An F atom (bonded to Rh of the surface; one of 2 alike) of reacted SF6 (split into F3S (on Rh) and 3 × F (on Rh)) on uncovered (111) face of rhodium (at a coverage of 1.01/nm²) was studied in r2SCAN+rVV10 (remark: other products may be lower), where its F(adsorbate)-Rh(surface) bond distance equals 2.08 Å and its perpendicular height above the outermost heavy atom of the adsorbate-free substrate equals 2.1 Å.